Crystal, Space group, Functional, Result
Sc4PdAu3, "Pmmm, No. 47", DFT-r2SCAN, "absorption cross section per particle volume (C_abs/V) for a small sphere immersed in water, 400 to 700 nm 28 μm²/μm³; absorption cross section per particle volume (C_abs/V) for a small sphere immersed in water, 700 to 1350 nm 8.1 μm²/μm³"
Pd2Zn13, "C2/m, No. 12", DFT-r2SCAN, optical reflectivity R at 450 nm 67 %; optical reflectivity R at 550 nm 67 %; optical reflectivity R at 633 nm 70 %; optical reflectivity R at 650 nm 71 %
Nb6MnRu, "I4/mmm, No. 139", DFT-r2SCAN, shear modulus of elasticity 52.9 GPa; Young's modulus 144 GPa; ν 0.36; theoretical density 8.81 g cm⁻³; inverse volume compressibility 175 GPa; universal anisotropy index (5G_V/G_R + K_V/K_R − 6) 0.28
Er2Fe3Si5, P4/mnc, DFT-r2SCAN, PDOS(E_F) of erbium 5d orbitals per eV per atom of Er 0.26; PDOS(E_F) of iron 3d orbitals per eV per atom of Fe 0.63; PDOS(E_F) of silicon 3p orbitals per eV per atom of Si 0.10
LuNi5Sn, "Pnma, No. 62", DFT-r2SCAN, formation energy per atom -0.3 eV atom⁻¹
La2MgPd3Zn4, "P-4m2, No. 115", DFT-r2SCAN, optical reflectivity R at 450 nm 49 %; optical reflectivity R at 550 nm 59 %; optical reflectivity R at 633 nm 64 %; optical reflectivity R at 650 nm 66 %
NaAgNpSe3, "Cmcm, No. 63", r2SCAN+rVV10, electron effective mass for density of states calculations 2.9 m_0; effective density of states in the conduction band at 300 K 1.3e+20 per cm³; gap to the next-higher conduction band in the same spin channel 0.02 eV; m_h* 3.3 m_0; valence-band density-of-states effective mass 4.0 m_0; N_v at 300 K 2e+20 per cm³
Y8NiTe4Se3, "R-3m, No. 166", DFT-HSE06, calculated band gap 0.0 eV
K4FeP2S8, P-1, r2SCAN+rVV10 shifted to the HSE06 gap, zero-frequency electronic refractive index 1.99; optical permittivity ε_opt 3.96; refractive index at 589 nm 2.05; long-wavelength Δn 0.190; optical anisotropy Δn (589 nm) 0.222; reciprocal dispersive power 22
SrZnSn, "P6_3/mmc, No. 194", DFT-r2SCAN, number of 3d electrons per zinc atom in filled states 10; occupied Zn 3d band center relative to the Fermi level -7.83 eV; number of 5s electrons per tin atom in filled states 1.7; occupied Sn 5s band center relative to the Fermi level -7.66 eV; number of 5p electrons per tin atom in filled states 4.3; occupied Sn 5p band center relative to the Fermi level -2.17 eV
Mn2Ni9In, "P4/mmm, No. 123", r2SCAN with spin–orbit coupling, magnetization due to electron spin 0.99 T
AgAu2In2, Pmmn, DFT-r2SCAN, PDOS(E_F) of silver 4d orbitals per eV per atom of Ag 0.053; PDOS(E_F) of gold 5d orbitals per eV per atom of Au 0.075; PDOS(E_F) of indium 5s orbitals per eV per atom of In 0.10; PDOS(E_F) of indium 5p orbitals per eV per atom of In 0.39
Nb2IrTe6, "C2/m, No. 12", r2SCAN+rVV10, imaginary dielectric function ε_2 (interband only) at 0.5 eV 47; imaginary dielectric function ε_2 (interband only) at 0.75 eV 30; imaginary dielectric function ε_2 (interband only) at 1 eV 21; imaginary dielectric function ε_2 (interband only) at 1.25 eV 16; imaginary dielectric function ε_2 (interband only) at 1.5 eV 11; imaginary dielectric function ε_2 (interband only) at 2 eV 7.9
MgCdS2, "Pmn2_1, No. 31", DFT-r2SCAN, formation energy per atom -1.2 eV atom⁻¹
CaCrAmO4, P-1, r2SCAN+U, minimum Cr–O interatomic distance 1.93 angstrom; minimum Am–O interatomic distance 2.27 angstrom; minimum Ca–O interatomic distance 2.31 angstrom
Sr2Sc2Bi2P, I4/mmm, r2SCAN+rVV10, number of 3d electrons per scandium atom in filled states 1.9; occupied Sc 3d band center relative to the Fermi level -2.76 eV; number of 6s electrons per bismuth atom in filled states 1.8; occupied Bi 6s band center relative to the Fermi level -11.33 eV; number of 6p electrons per bismuth atom in filled states 4.5; occupied Bi 6p band center relative to the Fermi level -2.82 eV
Ba3CaIr2O9, "P-3m1, No. 164", DFT-HSE06, calculated band gap 0.0 eV
Cs2TcOF5, I4mm, DFT-r2SCAN, number of 2p electrons per fluorine atom in filled states 5.6; band center ε_2p − E_VBM of occupied F states -4.81 eV
Ca2TaN3, "Cmc2_1, No. 36", DFT-HSE06, calculated smallest direct gap 2.26 eV; calculated E_g^SOC 2.21 eV; calculated min. direct gap (incl. SOC) 2.25 eV
Sr6Bi2NS, "Fm-3m, No. 225", r2SCAN+rVV10, density of states at the Fermi level with spin-orbit coupling 0.31 per eV per atom
C6H18Cl2N2O4, "P1, No. 1", DFT-HSE06, calculated smallest direct gap 6.54 eV; calculated E_g^SOC 6.50 eV
TiNb2Ga2, P4/mbm, DFT-r2SCAN, second-order elastic constant C11 290 GPa; second-order elastic constant C12 83.6 GPa; second-order elastic constant C13 116 GPa; second-order elastic constant C33 255 GPa; second-order elastic constant C44 136 GPa; second-order elastic constant C66 99.0 GPa
CrMnRh2, "P4/mmm, No. 123", DFT-r2SCAN, bulk elastic modulus 172 GPa
GeTe, R-3m, r2SCAN+rVV10, product of resistivity and electron mean free path along the least favourable axis 839 ×10⁻¹⁶ Ω m²